Crystal, Symmetry, System, Functional, Remark, Result
h-BN, "P6_3/mmc, #194", Li at an interstitial site, HSE06 hybrid DFT, a lower state may be missing; a further charge may be stable; this method missed its lab check, highest stable charge 1 e; lowest stable charge 0.00 e
monoclinic As2Se3, "P2_1/c, #14", H at an interstitial site, DD-RSH-CAM, a lower state may be missing; this method missed its lab check, highest stable charge 1 e; lowest stable charge -1 e
ferroelectric LiNbO3, -, Cu at an interstitial site, r2SCAN with HSE06 band edges, a lower state may be missing; the carriers may be the host's own; a charge may not be stable; a further charge may be stable, highest stable charge 5 e
α-quartz SiO2, -, substitutional Pb on the Si site, HSE06 hybrid DFT, -, highest stable charge 1 e; lowest stable charge -2 e
rutile SnO2, "P4_2/mnm, #136", substitutional B on the O site, HSE06 hybrid DFT, -, highest stable charge 5 e; lowest stable charge 0.00 e
Au on Se's site in free-standing monolayer 1T-PtSe2, -, -, HSE06 hybrid DFT, -, highest stable charge 1 e; lowest stable charge -1 e
normal spinel MgAl2O4, -, substitutional Cr on the Mg site, r2SCAN with HSE06 band edges, a charge may not be stable; the carriers may be the host's own; this method missed its lab check, highest stable charge 4 e
cubic CdS, "F-43m, #216", substitutional Ru on the Cd site, DD-RSH-CAM, -, highest stable charge 2 e; lowest stable charge 0.00 e
ZB InAs, -, substitutional Br on the As site, r2SCAN+rVV10 with HSE06 band edges, this method missed its lab check, highest stable charge 2 e; lowest stable charge 0.00 e
diamond-cubic Ge, -, substitutional Gd impurity, DD-RSH-CAM, a charge may not be stable; this method missed its lab check, highest stable charge 1 e
tetragonal perovskite BaTiO3, -, substitutional Ni on the Ba site, DD-RSH-CAM, the perfect host is probably unstable at 0 K; this method missed its lab check, highest stable charge 1 e; lowest stable charge -2 e
zinc blende GaP, "F-43m, #216", substitutional Ge on the Ga site, r2SCAN with HSE06 band edges, a further charge may be stable; this method missed its lab check, highest stable charge 1 e; lowest stable charge 0.00 e
ordered In0.125Al0.875N, "Cm, #8", "substitutional S on the N site, an ordered alloy, on the 2a site with 4 Al neighbours at a mean 1.94 Å", HSE06 hybrid DFT, a further charge may be stable; this method missed its lab check, highest stable charge 1 e; lowest stable charge 0.00 e
alpha-GaN, -, F at an interstitial site, DD-RSH-CAM, a lower state may be missing; this method missed its lab check, highest stable charge 1 e; lowest stable charge -1 e
zinc blende InP, "F-43m, #216", N at an interstitial site, r2SCAN+rVV10 with HSE06 band edges, a lower state may be missing, highest stable charge 1 e; lowest stable charge 0.00 e
B3 AlP, -, substitutional Sb on the Al site, r2SCAN with HSE06 band edges, -, highest stable charge 2 e; lowest stable charge 0.00 e
zeta-Nb2O5, -, substitutional Mo on the Nb site, r2SCAN with HSE06 band edges, a further charge may be stable, highest stable charge 1 e; lowest stable charge -2 e
2H-WS2, P63/mmc, K on W's site, r2SCAN+rVV10 with HSE06 band edges, -, highest stable charge 0.00 e
2H-WSe2, "P6_3/mmc, #194", B at an interstitial site, r2SCAN+rVV10 with HSE06 band edges, a lower state may be missing, highest stable charge 1 e; lowest stable charge -1 e
B4C, "Cm, #8", Al at an interstitial site, r2SCAN with HSE06 band edges, a lower state may be missing; a further charge may be stable, highest stable charge 3 e; lowest stable charge -2 e
β-Si3N4, "P6_3/m, #176", substitutional Pt on the Si site, DD-RSH-CAM, a charge may not be stable; the carriers may be the host's own, highest stable charge 2 e
rhombohedral LaAlO3, R-3c, interstitial Na, r2SCAN with HSE06 band edges, a lower state may be missing; a further charge may be stable, highest stable charge 1 e; lowest stable charge 0.00 e
cubic Sc2O3, "Ia-3, #206", H at an interstitial site, DD-RSH-CAM, a lower state may be missing; this method missed its lab check, highest stable charge 1 e; lowest stable charge -1 e
sphalerite ZnSe, -, substitutional B on the Se site, HSE06 hybrid DFT, -, highest stable charge 1 e; lowest stable charge -2 e
Si2ON2, "Cmc2_1, #36", substitutional In on the Si site, HSE06 hybrid DFT, a lower state may be missing; a further charge may be stable; not checked against measurements, highest stable charge 1 e; lowest stable charge -3 e
α-Sb2Te3, -, "substitutional C on the Te site, on the 6c site with 3 Sb neighbours at a mean 3.00 Å", r2SCAN+rVV10 with HSE06 band edges, a further charge may be stable; this method missed its lab check, highest stable charge 0.00 e; lowest stable charge -2 e
zinc blende BP, "F-43m, #216", F at an interstitial site, HSE06 hybrid DFT, a lower state may be missing; this method missed its lab check, highest stable charge 1 e; lowest stable charge -1 e
wurtzite AlN, "P6_3mc, #186", substitutional Pd on the Al site, r2SCAN with HSE06 band edges, -, highest stable charge 2 e; lowest stable charge -3 e
ZrO2, "P4_2/nmc, #137", substitutional W on the Zr site, DD-RSH-CAM, -, highest stable charge 2 e; lowest stable charge -4 e
3C-SiC, -, substitutional O on the C site, HSE06 hybrid DFT, a further charge may be stable, highest stable charge 2 e; lowest stable charge 0.00 e
ordered GeSe0.75S0.25, "P-1, #2", "substitutional Hf on the Ge site, an ordered alloy, on the 2i site with 1 S + 2 Se neighbours at a mean 2.53 Å", DD-RSH-CAM, a lower state may be missing; a further charge may be stable, highest stable charge 2 e; lowest stable charge 0.00 e
Fe interstitial inside the layer of free-standing monolayer 2H-MoS2, -, -, dielectric-dependent range-separated hybrid r2SCAN, a further charge may be stable, highest stable charge 1 e; lowest stable charge 0.00 e